DFT results

[rev-vdW-DF2] PbGeSbAs (R3m, #160): V/N = 28 Å3/atom
[PET-OMat-S (machine-learned potential)] ZnCd3S4 (Cm, #8): V/N = 25 Å3/atom